DFT results

r²SCAN on r²SCAN+rVV10 geometries predicts that a C atom (in C2H5Zn; bonded to 2 H, C and Zn) of the adsorbed product of the step O-H* + ZnEt2 → O-ZnEt* + C2H6 on GaN(0001) with its top Ga layer fully capped by OH and H2O in a 3:1 ratio (adsorbed at an areal density of 0.95/nm²) (remark: the slab has an unscreened polarization field; the surface is metastable, as it has a lower form; the product may have lower forms) has an atoms-in-molecules (AIM) charge on C in the ground state of -0.25 e, a QTAIM charge of C in the presence of the core hole, including the hole's charge of -1.12 e and an adsorbate's uptake of Bader electrons in response to core ionisation (overstates the charge transfer) of 0.15.